Simulation summary

Sc2InAl3S3Te6, sheet
functional: PET-MAD-S 1.6 (machine-learned potential)
remark: doubtful: the cell and its end members may not have kept one structure
mixing enthalpy ΔH_mix with respect to InAlSTe₂ and ScAlSTe₂ in the same 2D structure: 7.359 meV atom⁻¹